Task: estimate the r2SCAN+rVV10 result for Ag2HfBr4Cl2 in C2/m.
Answer: enthalpy of mixing ΔH_mix from the P-31m end members Ag2HfCl6 and Ag2HfBr6 -2.807 meV per atom